Computed values

According to r²SCAN, the (110) surface of GaIrRuCr [F-43m] (d_slab = 8.4 Å) (remark: not the ground state; doubtful) has a density of states within about 0.2 eV of the Fermi level of 0.487 states/eV per atom, a spin polarisation near the Fermi level of 17.86 % and a largest spin moment on one atom of 2.909 μB.